{"compound": "ordered AgTa0.5Nb0.5O3", "space_group": "P21212", "method": "r2SCAN shifted to the HSE06 gap", "refractive index at 589 nm (along a)": 2.39, "refractive index at 589 nm (along b)": 2.45, "refractive index at 589 nm (along c)": 2.44}
{"compound": "ZrCs2As2O6", "space_group": "P-3m1", "method": "r2SCAN shifted to the HSE06 gap", "refractive index at 589 nm (across c)": 1.94, "refractive index at 589 nm (along c)": 1.84}
{"compound": "Cs3Sr2Cl7", "space_group": "I4/mmm", "method": "r2SCAN+rVV10 shifted to the HSE06 gap", "refractive index at 589 nm (across c)": 1.61, "refractive index at 589 nm (along c)": 1.62}
{"compound": "TlZnCrCl6 (thallium zinc chromium chloride)", "space_group": "P312", "method": "r2SCAN+U+rVV10 shifted to the HSE06 gap", "refractive index at 589 nm (across c)": 1.96, "refractive index at 589 nm (along c)": 1.99}
{"compound": "Ba2PuO6H", "space_group": "P1", "method": "r2SCAN shifted to the HSE06 gap", "refractive index at 589 nm (at 51° from a)": 2.02, "refractive index at 589 nm (at 11° from b)": 2.10, "refractive index at 589 nm (at 18° from c)": 2.11}
{"compound": "SnFeMgLaO6", "space_group": "Pc", "method": "r2SCAN+U shifted to the HSE06 gap", "refractive index at 589 nm (at 46° from c)": 2.11, "refractive index at 589 nm (along b)": 2.13, "refractive index at 589 nm (at 12° from a)": 2.13}
{"compound": "SrAlTaO5 (strontium aluminum tantalum oxide)", "space_group": "C2/c", "method": "r2SCAN shifted to the HSE06 gap", "refractive index at 589 nm (along b)": 1.89, "refractive index at 589 nm (nearly perpendicular to the bc plane)": 1.90, "refractive index at 589 nm (at 8° from c)": 1.92}
{"compound": "K2Pb3(CO3)3F2", "space_group": "P63/mmc", "method": "r2SCAN+rVV10 shifted to the HSE06 gap", "refractive index at 589 nm (across c)": 1.94, "refractive index at 589 nm (along c)": 1.76}
{"compound": "NaPa2WO8 (sodium protactinium tungsten oxide)", "space_group": "Cmmm", "method": "r2SCAN shifted to the HSE06 gap", "refractive index at 589 nm (along a)": 2.33, "refractive index at 589 nm (along b)": 3.71, "refractive index at 589 nm (along c)": 2.63}
{"compound": "SnNbP2O8", "space_group": "C2/m", "method": "r2SCAN shifted to the HSE06 gap", "refractive index at 589 nm (at 15° from b)": 1.91, "refractive index at 589 nm (at 32° from a)": 1.93, "refractive index at 589 nm (at 31° from c)": 2.00}
{"compound": "BaWF7 (barium tungsten fluoride)", "space_group": "P21/m", "method": "r2SCAN+U shifted to the HSE06 gap", "refractive index at 589 nm (along b)": 1.62, "refractive index at 589 nm (at 30° from a)": 1.63, "refractive index at 589 nm (at 34° from c)": 1.66}
{"compound": "RbZn2HP2O8", "space_group": "P-1", "method": "r2SCAN shifted to the HSE06 gap", "refractive index at 589 nm (at 42° from c)": 1.53, "refractive index at 589 nm (at 28° from a)": 1.54, "refractive index at 589 nm (at 24° from b)": 1.55}